Task: estimate the r²SCAN shifted to the HSE06 gap result for Na3Th2PuN6 (C2/m).
Answer: long-wavelength refractive index 2.67, ε∞ 7.12, index of refraction n for 589 nm light 3.28, birefringence Δn at long wavelengths 0.555, double refraction for 589 nm light 0.893 and photon energy hν at the 1 per micron onset of direct absorption 1.98 eV

Q: What does DFT (r2SCAN) give for tetragonal Ti2FeGa2 (I41/amd, no. 141)?
A: The shear modulus of elasticity is 83.8 GPa, the Young's modulus E is 201 GPa, the Poisson's ratio is 0.20, the volumetric mass density is 6.36 g/cm^3, the bulk modulus under hydrostatic loading is 112 GPa and the A^U is 0.07.

Q: What does DFT (r2SCAN) give for tetragonal LaRuAl5 (P4/mmm, no. 123)?
A: The average atomic basin volume of lanthanum from Bader analysis is 21.7 Å3, the average atomic basin volume of ruthenium from Bader analysis is 38.1 Å3 and the average atomic basin volume of aluminum from Bader analysis is 15.3 Å3.

Task: estimate the r²SCAN + SOC result for cubic YHO (F-43m, no. 216).
Answer: r²SCAN energy gap with spin-orbit interaction 4.16 eV
In experiments on YHO (fcc), the optical gap is 3.6 eV (film, direct allowed transitions, approximate value).